transition-state theory on rev-vdW-DF2//r²SCAN+rVV10 gives the etch step (*Si)GeCl3 + HCl(g) → *SiH + GeCl4(g) (HCl breaking the last Ge-Si back bond; once the site has reacted with 2 Cl2; Ge in place of the reacting Si atom) on Si(100)-(2×1) surface with every surface dimer terminated by one Cl per atom (1.18 nm² cell) (remark: r2SCAN+rVV10 missed its lab check on barriers; includes the strain of a crowded layer) a log10 of the rate per vacant site in s⁻¹ for barrier crossing from the gas phase, 1 Torr and 25 °C of 2.3, a log10 of the rate per vacant site in s⁻¹ for barrier crossing from the gas phase, 1 Torr and 250 °C of 3.1, a log10 of the rate per vacant site in s⁻¹ for barrier crossing from the gas phase, 1 Torr and 600 °C of 3.6, a log10 of the rate constant (s⁻¹) from an intermediate at 25 °C of 1.5, a log10 of the rate constant (s⁻¹) from an intermediate at 250 °C of 5.4 and a log10 of the rate constant (s⁻¹) from an intermediate at 600 °C of 7.6.
transition-state theory on RPBE//r²SCAN+rVV10 predicts that the reaction SiH4(g) → SiH3* + H* (dissociative adsorption) at the two atoms of one dimer (bare Ge and bare Ge) on clean Si(001)-2×1 (2.36 nm² cell) (remark: r2SCAN+rVV10 missed its lab check on barriers) has a log₁₀ of the rate of crossing the barrier from the gas, per free site, in s⁻¹, at p = 1 Torr and T = 400 °C of -2.2, a log₁₀ of the rate of crossing the barrier from the gas, per free site, in s⁻¹, at p = 1 Torr and T = 600 °C of -0.9, a log₁₀ of the rate of crossing the barrier from the gas, per free site, in s⁻¹, at p = 1 Torr and T = 800 °C of 0.0 and a log₁₀ of the rate of crossing the barrier from the gas, per free site, in s⁻¹, at p = 1 Torr and T = 1000 °C of 0.6.
transition-state theory on rev-vdW-DF2//r²SCAN+rVV10 gives the etch step (*C)3Si(OH) + HF(g) → (*C)2SiF(OH) + *CH (HF breaking the Si-C back bond) on OH-terminated 4H-SiC(0001) (one OH per surface Si atom) (0.98 nm² cell) (remark: r2SCAN+rVV10 missed its lab check on barriers; on the hexagonally stacked one of this polytype's two terraces) a base-10 logarithm of the reaction rate in s⁻¹ per unoccupied site, starting from the gaseous reactant at 1 Torr and 25 °C of -46.9, a base-10 logarithm of the reaction rate in s⁻¹ per unoccupied site, starting from the gaseous reactant at 1 Torr and 250 °C of -25.8, a base-10 logarithm of the reaction rate in s⁻¹ per unoccupied site, starting from the gaseous reactant at 1 Torr and 600 °C of -14.5, a log₁₀ of the surface reaction rate constant k (s⁻¹) from the adsorbed state at 25 °C of -44.3, a log₁₀ of the surface reaction rate constant k (s⁻¹) from the adsorbed state at 250 °C of -20.0 and a log₁₀ of the surface reaction rate constant k (s⁻¹) from the adsorbed state at 600 °C of -7.0.
transition-state theory on RPBE//r²SCAN+rVV10 predicts that the etch step (*Ge)2(*GeH)Ge(OH) + HCl(g) → (*Ge)2(*GeH)GeCl + H2O(g) (HCl replacing OH) on Ge(100)-(2×1), with one OH and one H on each dimer, and every OH on the same side of the row (at the Ge that starts bonded to O at 1.80, Ge at 2.44, Ge at 2.45 and Ge at 2.52 Å, whose 1.80 Å bond breaks, 1.28 nm² cell) (remark: r2SCAN+rVV10 missed its lab check on barriers; a higher saddle may lie on the way; the saddle covers only a later part of the step) has a base-10 logarithm of the reaction rate in s⁻¹ per unoccupied site, starting from the gaseous reactant at 1 Torr and 250 °C of 2.1 and a base-10 logarithm of the reaction rate in s⁻¹ per unoccupied site, starting from the gaseous reactant at 1 Torr and 600 °C of 2.2.
transition-state theory on r²SCAN+rVV10 predicts that the reaction Si2H6(g) → SiH3* + SiH3* (dissociative adsorption) at the two atoms of one dimer (bare Si and bare Si) on H-precovered Si(001)-(2×1), reaction site excepted, with one Sb atom as the nearest non-bonded top-layer neighbour of like type (no H on Sb, 2.36 nm² cell) (remark: this method missed its lab check on barriers) has a log₁₀ of the rate of crossing the barrier from the gas, per free site, in s⁻¹, at p = 1 Torr and T = 400 °C of 1.6, a log₁₀ of the rate of crossing the barrier from the gas, per free site, in s⁻¹, at p = 1 Torr and T = 600 °C of 1.8, a log₁₀ of the rate of crossing the barrier from the gas, per free site, in s⁻¹, at p = 1 Torr and T = 800 °C of 1.9, a log₁₀ of the rate of crossing the barrier from the gas, per free site, in s⁻¹, at p = 1 Torr and T = 1000 °C of 2.0, a log10 k (s⁻¹) for barrier crossing from the adsorbed state, 400 °C of 9.2 and a log10 k (s⁻¹) for barrier crossing from the adsorbed state, 600 °C of 10.0.
transition-state theory on rev-vdW-DF2//r²SCAN+rVV10 predicts that the etch step (*O)SiF3 + CH2F2(g) → *OCH2F + SiF4(g) (CH2F2 breaking the last Si-O back bond; once the site has reacted with 2 HF) on (101)-oriented α-cristobalite SiO2 with 4.9 single surface silanol groups per square nanometer (1.63 nm² cell) (remark: r2SCAN+rVV10 missed its lab check on barriers) has a base-10 logarithm of the reaction rate in s⁻¹ per unoccupied site, starting from the gaseous reactant at 1 Torr and 25 °C of -34.8, a base-10 logarithm of the reaction rate in s⁻¹ per unoccupied site, starting from the gaseous reactant at 1 Torr and 250 °C of -19.9, a base-10 logarithm of the reaction rate in s⁻¹ per unoccupied site, starting from the gaseous reactant at 1 Torr and 600 °C of -11.8, a log₁₀ of the surface reaction rate constant k (s⁻¹) from the adsorbed state at 25 °C of -29.5, a log₁₀ of the surface reaction rate constant k (s⁻¹) from the adsorbed state at 250 °C of -12.5 and a log₁₀ of the surface reaction rate constant k (s⁻¹) from the adsorbed state at 600 °C of -3.4.
transition-state theory on rev-vdW-DF2//r²SCAN+rVV10 predicts that the etch step *GaF3 + HF(g) → *GaF3-F + H (on 1 O) (HF splitting its H-F bond) on fluorinated β-Ga2O3(010), with 2.9 terminal F and 8.7 bridging F per nm² (1.37 nm² cell) (remark: not checked against measurements; the surface is metastable, as it has a lower form) has a base-10 logarithm of the reaction rate in s⁻¹ per unoccupied site, starting from the gaseous reactant at 1 Torr and 600 °C of 3.0, a log₁₀ of the surface reaction rate constant k (s⁻¹) from the adsorbed state at 25 °C of -4.1, a log₁₀ of the surface reaction rate constant k (s⁻¹) from the adsorbed state at 250 °C of 3.3 and a log₁₀ of the surface reaction rate constant k (s⁻¹) from the adsorbed state at 600 °C of 7.3.
transition-state theory on rev-vdW-DF2//r²SCAN+rVV10 gives the ligand transfer F* + BBr3 → Br* + BFBr2, which hands Br to a top Al atom (originally bonded to 3 O and 3 F) on fluorinated α-Al2O3(0001), θ(F) = 15.3 nm⁻² (1.37 nm² cell) (remark: r2SCAN+rVV10 missed its lab check on barriers; a surface atom is also pulled from its site) a log10 of the rate per vacant site in s⁻¹ for barrier crossing from the gas phase, 1 Torr and 150 °C of -27.6, a log10 of the rate per vacant site in s⁻¹ for barrier crossing from the gas phase, 1 Torr and 250 °C of -22.1, a log10 of the rate per vacant site in s⁻¹ for barrier crossing from the gas phase, 1 Torr and 350 °C of -18.3, a log10 k (k in s⁻¹) at 150 °C, starting from the adsorbed state of -18.7, a log10 k (k in s⁻¹) at 250 °C, starting from the adsorbed state of -12.7 and a log10 k (k in s⁻¹) at 350 °C, starting from the adsorbed state of -8.7.
transition-state theory on RPBE//r²SCAN+rVV10 gives the ligand transfer F* + SiCl4 → Cl* + SiFCl3, which hands Cl to a top Hf atom (originally bonded to 5 F and 3 O) on surface-fluorinated monoclinic HfO2(-111) (F coverage: 18.3 atoms/nm²) (1.31 nm² cell) (remark: r2SCAN+rVV10 missed its lab check on barriers; the starting site has a lower form; the surface is metastable, as it has a lower form) a log10 of the rate per vacant site in s⁻¹ for barrier crossing from the gas phase, 1 Torr and 150 °C of -23.9, a log10 of the rate per vacant site in s⁻¹ for barrier crossing from the gas phase, 1 Torr and 250 °C of -19.3 and a log10 of the rate per vacant site in s⁻¹ for barrier crossing from the gas phase, 1 Torr and 350 °C of -16.1.
transition-state theory on ωB97M-V//r²SCAN+rVV10 gives the ligand transfer F* + BCl3 → Cl* + BFCl2, which hands Cl to the added Al atom (originally bonded to 5 F) on α-AlF3(01-12) with one added AlF3 unit (1.92 nm² cell) (remark: r2SCAN+rVV10 missed its lab check on barriers; a higher saddle may lie on the way; much of the barrier may be the way back from a partly reacted state; the barrier may be largely the molecule's release from another site) a log10 of the rate per vacant site in s⁻¹ for barrier crossing from the gas phase, 1 Torr and 150 °C of -1.4, a log10 of the rate per vacant site in s⁻¹ for barrier crossing from the gas phase, 1 Torr and 250 °C of -0.9, a log10 of the rate per vacant site in s⁻¹ for barrier crossing from the gas phase, 1 Torr and 350 °C of -0.6, a log10 k (k in s⁻¹) at 150 °C, starting from the adsorbed state of -0.9, a log10 k (k in s⁻¹) at 250 °C, starting from the adsorbed state of 1.8 and a log10 k (k in s⁻¹) at 350 °C, starting from the adsorbed state of 3.7.
transition-state theory on rev-vdW-DF2//r²SCAN+rVV10 predicts that the reaction O-AlMeCl* + H2O → O-AlCl(OH)* + CH4 (co-reactant's ligand exchange; following O-H* + AlMe2Cl → O-AlMeCl* + CH4; the grafted Al is bonded to one O and one OH of the surface) on amorphous InGaZnO4 with 6.9 OH/nm² (1.16 nm² cell) (remark: r2SCAN+rVV10 missed its lab check on barriers; a higher saddle may lie on the way; one patch of a glass that a learned potential made; other bonds change too; the barrier may be largely the molecule's release from another site) has a log₁₀ of the rate of crossing the barrier from the gas, per free site, in s⁻¹, at p = 1 Torr and T = 100 °C of -3.4, a log₁₀ of the rate of crossing the barrier from the gas, per free site, in s⁻¹, at p = 1 Torr and T = 200 °C of -2.3, a log₁₀ of the rate of crossing the barrier from the gas, per free site, in s⁻¹, at p = 1 Torr and T = 300 °C of -1.5, a log₁₀ of the rate of crossing the barrier from the gas, per free site, in s⁻¹, at p = 1 Torr and T = 400 °C of -0.9, a log10 k (s⁻¹) for barrier crossing from the adsorbed state, 100 °C of -2.2 and a log10 k (s⁻¹) for barrier crossing from the adsorbed state, 200 °C of 1.0.